Calculated properties

According to hybrid DFT (HSE06), neutral Ge on the Au site (4-fold site) in Ba2Au3Ga4Ge [P-4m2] (30-atom supercell) has a density of states N(E) averaged over approximately EF ± 0.4 eV of 0.393 states/eV per atom. According to hybrid DFT (HSE06), a (010)-oriented LaAuS2 surface [C2/m] (6.9 Å slab) has a conduction band minimum below the vacuum level of 3.01 eV. According to DFT (PBEsol), Sb incorporated on the Pd sublattice in palladium ditelluride [P-3m1] (1 in every 9 substituted) (remark: doubtful) has a density of states N(E) averaged over approximately EF ± 0.4 eV of 0.441 states/eV per atom. According to hybrid DFT (HSE06), a (110)-oriented Ra2CaWO6 surface [Fm-3m] (12.0 Å slab) has a theoretical smallest direct gap of 3.772 eV.